Calculated properties

Task: estimate the r²SCAN+U result for Rb3MnO3 in P21/c.
Answer: mass-specific isochoric heat capacity at 298 K 0.428 J g⁻¹ K⁻¹

Task: estimate the DFT (r2SCAN) result for YSc(AsO4)2 in I-4m2.
Answer: max. thickness-shear k² 1.0 %, largest effective e31 of a substrate-clamped film 0.33 C m⁻² and maximum piezoelectric energy-harvesting figure of merit (FOM) 1.1 GPa

Task: estimate the r²SCAN+SOC result for monoclinic SrAs3 in C2/m (remark: The undoped crystal's own electrons and holes change the coefficient by 10 μV/K or more up to 10²⁰ per cm³ at 300 K, up to 10²⁰ at 600 K and up to 10²⁰ at 900 K, and the second set's often at heavier doping and lower temperature too. Those values, of which some even have their sign reversed, hang on the overlap, and on giving electrons and holes the same relaxation time. r2SCAN can close a real gap).
Answer: largest principal value of the undoped σ/τ tensor at room temperature 33 ×10¹⁸ per Ω m s, largest principal value of the undoped σ/τ tensor at 600 K 39 ×10¹⁸ per Ω m s, largest principal value of the undoped σ/τ tensor at 900 K 48 ×10¹⁸ per Ω m s, undoped electrical conductivity over relaxation time along the second principal axis at room temperature 14 ×10¹⁸ per Ω m s, undoped electrical conductivity over relaxation time along the second principal axis at 600 K 17 ×10¹⁸ per Ω m s and undoped electrical conductivity over relaxation time along the second principal axis at 900 K 21 ×10¹⁸ per Ω m s

Task: estimate the DFT (r2SCAN) result for tetragonal Au2SrBa4O8 in I4/mmm (remark: without LO-TO splitting).
Answer: highest Γ-point phonon frequency 549 cm^-1

Q: What does r²SCAN+rVV10 give for orthorhombic Ba2SiS4 in Pnma?
A: The max. phonon frequency is 577 cm^-1, the highest zone-center longitudinal optical phonon frequency is 577 cm^-1, the mean vibrational frequency is 206 cm^-1, the Debye temp. (from avg. phonon frequency) is 396 K, the widest phononic band gap is 144 cm^-1 and the zero-point energy is 38.4 meV/atom.

Q: What does DFT (r2SCAN) give for tetragonal MgK2F4 in I4/mmm?
A: The strongest IR peak position is 495 cm^-1, the highest infrared intensity among the vibrational modes is 341 km/mol, the summed IR intensity ΣI_IR is 1372 km/mol and the highest LO frequency of the IR-active modes is 552 cm^-1.

Q: What does DFT (r2SCAN) give for tetragonal Ni2Dy5Sb in I4/mcm (remark: without LO-TO splitting)?
A: The highest Γ-point phonon frequency is 152 cm^-1.

Q: What does r²SCAN+SOC give for holes in La2Be2O5 in C2/c?
A: The Seebeck coefficient α for a doping density of 1e+18/cm³ at 600 K is 718 μV K⁻¹, the Seebeck coefficient α for a doping density of 1e+19/cm³ at 600 K is 520 μV K⁻¹, the Seebeck coefficient α for a doping density of 1e+20/cm³ at 600 K is 325 μV K⁻¹ and the Seebeck coefficient α for a doping density of 1e+21/cm³ at 600 K is 149 μV K⁻¹.